Calculated properties

| crystal | symmetry | theory | result |
|---|---|---|---|
| Mg2TaN3 | C2/c, monoclinic | HSE06 | high-frequency dielectric constant 5.29; refractive index 2.30; birefringence δ 0.313; sub-gap reflectivity R 0.155; electronic polarizability α_e 10.3 Å³ per formula unit |
| BaAg2SnTeS3 | P1 | HSE06 | high-frequency dielectric constant 6.40; refractive index 2.53; birefringence δ 0.255; sub-gap reflectivity R 0.188; electronic polarizability α_e 32.9 Å³ per formula unit |
| In2AsP | I-42d, tetragonal | r2SCAN and r2SCAN+rVV10 | high-frequency dielectric constant 11.0; ionic dielectric constant ε_ion 2.91; refractive index 3.32; birefringence δ 0.004; sub-gap reflectivity R 0.288; electronic polarizability α_e 19.7 Å³ per formula unit |
| CuMnP2O7 | C2 | r2SCAN+U and HSE06 | high-frequency dielectric constant 3.13; ionic dielectric constant ε_ion 17.4; refractive index 1.77; birefringence δ 0.125; sub-gap reflectivity R 0.077; electronic polarizability α_e 12.2 Å³ per formula unit |